Simulation summary

We ran r2SCAN on Cs4Pt3Hg10 (I4/mmm) and found that its magnetic moment is 0.00 μB per atom.
We ran r2SCAN on Sc3ZrN4 (Cmmm) and found that its magnetic moment is 0.00 μB per atom.
We ran r2SCAN on Sc9Al3N2 (P-3m1) (remark: the magnetic order is undecided) and found that its magnetic moment is 0.13 μB per atom.
When PNF2 (Cmc2_1) is calculated with optB86b-vdW, the magnetic moment is 0.00 μB per atom.
We ran r2SCAN on Mn3FeSi4 (R3) and found that its magnetic moment is 0.90 μB per atom.
When Ba2La2Se5 (Cmce) is calculated with r2SCAN, the magnetic moment is 0.00 μB per atom.
We ran r2SCAN on SrGe2O5 (Pbam) and found that its magnetic moment is 0.00 μB per atom.
When α-strontium disilicide is calculated with r2SCAN, the magnetic moment is 0.00 μB per atom.
We ran r²SCAN+rVV10 on SrSCl (Immm) and found that its magnetic moment is 0.00 μB per atom.
When KNaMnO2 (Cccm) is calculated with r²SCAN+U, the magnetic moment is 0.00 μB per atom.
We ran r2SCAN on YHf2Ru3 (P-3m1) and found that its magnetic moment is 0.00 μB per atom.
When Zr2BC (Cmcm) is calculated with r2SCAN, the magnetic moment is 0.00 μB per atom.